Computed values

According to r²SCAN with half a core hole, an O atom (neighbours In at 2.04 Å (which has 5 O), In at 2.09 Å (5 O), Zn at 2.31 Å (6 O), In at 2.37 Å (6 O)) in amorphous phase of In-Ga-Zn-O with 2:2:1 cation stoichiometry (defect-free, quenched sample 6, 1 eV broadening, energy scale calibrated to ZnO's measured peak) (remark: such values missed their lab check; a learned potential made the glass) has an onset of the O K-edge absorption (where the cross-section reaches 0.25 Mb) of 530.95 eV, a centroid of the O K-edge absorption (over 528 to 548 eV) of 538.40 eV, a peak energy of the O K-edge absorption (1st of 3 peaks) of 533.4 eV, a peak energy of the O K-edge absorption (2nd of 3 peaks) of 537.9 eV and a peak energy of the O K-edge absorption (3rd of 3 peaks) of 542.9 eV. According to r²SCAN, a Zn atom (bonded to 5 O; 3.54 Å from the defect) at interstitial H (charge +1; as a hydroxyl; nearest metals Zn at 2.4 Å, In at 2.7 Å, In at 2.7 Å, In at 2.8 Å and Zn at 2.9 Å) in amorphous phase of In-Ga-Zn-O with 2:1:2 cation stoichiometry (remark: not checked against measurements; a learned potential made the glass; without the cell's charged background, about 0.2 eV higher per unit of positive charge; with the core hole its sign may differ) has an initial-state Zn 1s binding-energy shift (relative to its element's mean in the defect-free film) of -0.10 eV and an initial-state Zn 1s binding-energy shift (relative to the same atom without the defect) of -0.01 eV. At the r²SCAN+rVV10 level, the reaction Ti-O + H2 → Ti-H + H-O of one molecule with one Ti-O bond in amorphous SrTiO3 (at one 1.8 Å bond picked as typical, with the attacked Ti bonded to 4 O, and the leaving O to 1 Ti and 4 Sr at angles of 83°, 86°, 106° and 120° to the bond, at the transition state) (remark: a learned potential made the glass; other bonds change too; reducing the cations instead may be far more favourable; the attacked bond doesn't fully break) shows an imaginary wavenumber with the rest of the glass held still of 870 cm-1, a distance from the attacked Ti to the leaving O of 1.94 Å, a distance from the attacked Ti to the molecule's attacking H of 2.18 Å, a distance from the molecule's attacking H to the transferred H of 1.08 Å and a distance from the leaving O to the transferred H of 1.18 Å. At the one-shot HSE06 on r²SCAN+rVV10 orbitals and geometries level, a free-standing (101) film of 6 cation layers cut from tetragonal (P42/nmc) Hf0.5Zr0.5O2 (indexed on a 3.6 × 3.6 × 5.2 Å cell, Hf and Zr in alternate planes, bare, doped with 2 Lu for Hf and 1 O vacancy per 45 Å² cell, dopants in the second cation layer) (remark: the same calculation in r2SCAN+rVV10 missed its lab check; the doped film is only metastable with the dopants in the middle; includes a rearrangement of a face with the dopants in the middle) shows a segregation energy from the film's middle (negative if favorable) of -0.520 eV per Lu. According to HISS, a Ge dangling bond (backed by two Ge and one Si) with added OH near the interface of SiO2 on relaxed Si0.25Ge0.75(001) (0.5 Å into the Si0.25Ge0.75 from interface 2) (remark: one site in one model; shallow levels aren't counted; a lower structure may be missing) has a stable charge across the gap of Si0.25Ge0.75 of 0.00 e. According to r²SCAN, an additional O atom in a-W2N (mean over cells, most stable site half filled in equilibrium with ideal triplet O2 gas) (remark: not checked against measurements; a site's energy may be too low, if the glass itself settled; a cell of the glass isn't fully settled; a most stable site has a host atom moved to another place, and a lower one may have been missed; the glass itself settled at a site, which makes this unsure; a learned potential made the glass) has a log10 of the gas pressure in bar (25 °C) of -107.2, a log10 of the gas pressure in bar (100 °C) of -83.8 and a log10 of the gas pressure in bar (400 °C) of -42.4. According to HSE06 on r²SCAN geometries, an O atom (neighbours Zn at 1.96 Å (which has 4 O), In at 2.06 Å (3 O), In at 2.06 Å (4 O); 4.24 Å from the defect) at an O vacancy holding one H (charge 0; as H on metal; the missing O was bonded to 1 Ga and 2 Zn; nearest metals Ga at 1.9 Å, Zn at 2.0 Å, Zn at 2.3 Å, In at 2.8 Å and Zn at 3.5 Å) in amorphous In-Ga-Zn oxide (In:Ga:Zn = 1:1:4) (remark: not checked against measurements; a learned potential made the glass; it may ionize in a larger cell; this form is never the stable one in HSE06) has an isotropic ¹⁷O hyperfine coupling of -64.0 MHz, a principal ¹⁷O hyperfine value (smallest in size) of -45.0 MHz, a principal ¹⁷O hyperfine value (middle in size) of -45.0 MHz and a principal ¹⁷O hyperfine value (largest in size) of -103 MHz. According to LDA, a bilayer of GaSe-type GaInS2 (S-In-Ga-S from the bottom) on GaSe-type GaInS2 (S-Ga-In-S from the bottom) sliding from AbbA BccB to AbbA CaaC stacking (sites lettered from the bottom, anions in capitals) (remark: the same calculation in r2SCAN+rVV10 missed its lab check) has a width of a shear domain wall (Frenkel-Kontorova model) of 3.92 nm. According to ωB97M-V//r²SCAN+rVV10, TaCl5 adsorbed on GaN(0001), with NH2 on three in four of the top Ga atoms and NH3 on the rest (coverage 0.95 per nm², intact) (remark: not checked against measurements; the slab has an unscreened polarization field) has an adsorption energy (negative if bound) of -0.76 eV. At the DD-r²SCAN level, Al on Sn's site next to Sb on Sn's site in rutile SnO2 in P42/mnm (in its lowest form at each charge) (remark: not checked against measurements) shows a lowest principal value of the elastic dipole (positive if it expands the crystal) (charge 0) of -19.8 eV, a middle principal value of the elastic dipole (positive if it expands the crystal) (charge 0) of -15.5 eV and a highest principal value of the elastic dipole (positive if it expands the crystal) (charge 0) of -11.5 eV. At the r²SCAN on PBEsol geometries level, a random distribution of Mg on the Al sublattice of Al3Sc in Pm-3m (12.0 per 100 lattice sites, or 16% of the Al sites) shows a rough share of the projected density of states at the Fermi level (on Sc) of 73 %, a rough share of the projected density of states at the Fermi level (on Al) of 23 % and a rough share of the projected density of states at the Fermi level (on Mg) of 4 %. According to DD-PBE0 on HSE06 geometries, Na_C in diamond (C) (charge -1, spin 1, about C2v symmetry, nucleus: C with 4 C at 1.52 to 1.54 Å, 3.65 Å from the atom with the most spin, mean of 6 alike) has an isotropic ¹³C hyperfine coupling a of 4.85 MHz, an axial ¹³C hyperfine coupling b (A∥ = a + 2b) of 0.84 MHz and a net spin on the atom (in its Voronoi cell) of 0.011 electrons.